amorphous Al$_2$O$_3$ surface with an OH density of 7.2 nm⁻², MoCl5 adsorbed on a full inhibitor layer of ethanethiol (bound by EtSH + OH* → C2H5S* + H2O; 4.5 per nm²), 1.11 nm² periodic slab, gas held at 10 Pa; transition-state theory on optB88-vdW//r²SCAN+rVV10 (remark: not checked against measurements; one patch of a glass that a learned potential made; the slab has a lower form; with estimated vibrations); log10 of the equilibrium fractional coverage by the intact molecule, ignoring reactions (400 °C): -6.6
low-cristobalite SiO$_2$(101) carrying 4.9 surface-bound OCH$_3$ species per nm², butanethiol adsorbed, 1.63 nm² periodic slab, gas held at 10 Pa; transition-state theory on HSE06-D3(BJ)//r²SCAN+rVV10 (remark: not checked against measurements); log10 of the equilibrium fractional coverage by the intact molecule, ignoring reactions (250 °C): -8.9
bare Ru(0001) surface, HfCl4 adsorbed on a full inhibitor layer of butylamine (bound by BuNH2 → C4H10N* + ½ H2; 2.5 per nm²), 1.57 nm² periodic slab, gas held at 10 Pa; transition-state theory on r²SCAN+rVV10 (remark: not checked against measurements; with estimated vibrations); log10 of the equilibrium fractional coverage by the intact molecule, ignoring reactions (250 °C): -4.1
amorphous Si3N4 with 4.3 NH2 and 4.3 NH per nm², tetrakis(tert-butoxo)hafnium adsorbed on a full inhibitor layer of acetylacetone (enol) (bound by Hacac + NH2* → C5H7O2* + NH3; 3.4 per nm²), less one molecule per cell,, 1.16 nm² cell, gas at 10 Pa; transition-state theory on optB88-vdW//r²SCAN+rVV10 (remark: not checked against measurements; crowded by its periodic images; one patch of a glass that a learned potential made; the slab has a lower form; with estimated vibrations); log10 of the equilibrium fractional coverage by the intact molecule, ignoring reactions (250 °C): -3.3
bare W(110) surface, trimethylaluminium adsorbed on a full inhibitor layer of bis(dimethylamino)dimethylsilane (bound by SiMe2(NMe2)2 → SiC4H12N* + C2H6N*; 1.3 per nm²), 1.48 nm² periodic slab, gas held at 10 Pa; transition-state theory on optB88-vdW//r²SCAN+rVV10 (remark: not checked against measurements; with estimated vibrations); log10 of the equilibrium fractional coverage by the intact molecule, ignoring reactions (250 °C): -6.9
clean TiN(100) surface, tricarbonyl(2,3-dimethylbutadiene)ruthenium adsorbed on a full inhibitor layer of trimethoxy(propyl)silane (bound by Si(nPr)(OMe)3 → SiC5H13O2* + CH3O*; 1.7 per nm²), less one molecule per cell,, 1.78 nm² periodic slab, gas held at 10 Pa; transition-state theory on r²SCAN+rVV10 (remark: not checked against measurements; with estimated vibrations); log10 of the equilibrium fractional coverage by the intact molecule, ignoring reactions (250 °C): -0.2
Si(100)-(2×1):NH$_2$,H (one pair per dimer, NH$_2$ confined to one side of the dimer row), butanethiol adsorbed, 1.18 nm² periodic slab, gas held at 10 Pa; transition-state theory on rev-vdW-DF2//r²SCAN+rVV10 (remark: not checked against measurements); log10 of the equilibrium fractional coverage by the intact molecule, ignoring reactions (250 °C): -8.1